r2SCAN meta-GGA run on NiSi (No. 62), iodine trapped by the nickel vacancy (remark: not checked against measurements; the lowest interstitial has a host atom off its site, which may take a high barrier to reach; the small cell strains the interstitial, raising its energy) finished: log10 of the vacancies per host atom needed to trap half of the I (100 °C) = -30.2, log10 of the vacancies per host atom needed to trap half of the I (400 °C) = -16.8, log10 of the vacancies per host atom needed to trap half of the I (800 °C) = -10.6